Calculated properties

GdCuO₂ in P6₃/mmc, No. 194 by r²SCAN => formation energy -2.50 eV per atom
Mg₃ZnSe₄ in P4̄3m, No. 215 by r²SCAN+rVV10 => formation energy -1.28 eV per atom
L10 PtZn in P4/mmm, No. 123 by r²SCAN => formation energy -0.63 eV per atom
Cu₂Zn₀.₀₈₃Mg₀.₉₁₇SiSe₄ in Pmn2₁, No. 31, random mixed crystal by r²SCAN => formation energy -0.63 eV per atom
CaAgVO4 in Pnma by r²SCAN => formation energy -2.41 eV per atom
Y₀.₅Bi₀.₅VO₄ in I4₁/amd, No. 141, random mixed crystal by r²SCAN => formation energy -2.70 eV per atom
AgInSeS in I4̄2d, No. 122, random mixed crystal by r²SCAN+rVV10 => formation energy -0.52 eV per atom
Zn₀.₂₅Mg₀.₇₅GeAs₂ in I4̄2d, No. 122, random mixed crystal by r²SCAN => formation energy -0.32 eV per atom
Mo₀.₅Mn₀.₅B in Cmcm, No. 63, random mixed crystal by r²SCAN => formation energy -0.45 eV per atom
CuAl₀.₈₉₃B₀.₁₀₇Se₂ in I4̄2d, No. 122, random mixed crystal by r²SCAN => formation energy -0.68 eV per atom
HgGa2Se2 in R-3m by r²SCAN+rVV10 => formation energy -0.49 eV per atom
Y2Mn2O7 in Fd-3m by r²SCAN+U => formation energy -2.91 eV per atom
Gd₂Sn₁.₅Ru₀.₅O₇ in Fd3̄m, No. 227, random mixed crystal by r²SCAN => formation energy -2.69 eV per atom
Ba₆Sr₂Mg in C2/m, No. 12 by r²SCAN => formation energy -0.02 eV per atom
ZrFe0.25Co0.75Si in Pnma, random alloy by r²SCAN => formation energy -0.77 eV per atom
AgAl₀.₅Sc₀.₅O₂ in R3̄m, No. 166, random mixed crystal by r²SCAN => formation energy -2.31 eV per atom